Simulation summary

formula	system	functional	remark	activation barrier with respect to the separately adsorbed reactants [eV]
the reaction Me-amd* + O* → CH3NC(CH3)NCH2* + OH* on Ru(0001)	Me-amd: N,N'-dimethylacetamidinate	r2SCAN+rVV10//rev-vdW-DF2	the same calculation in rev-vdW-DF2 missed its lab check	1.42
the reaction MoO(OH)Br2* + H* → MoOBr2* + H2O* on Mo(110)	-	r2SCAN+rVV10//rev-vdW-DF2	the same calculation in rev-vdW-DF2 missed its lab check; only an estimate, as no saddle converged; further bonds break past the saddle; the top lies below the separated reactants or products	1.45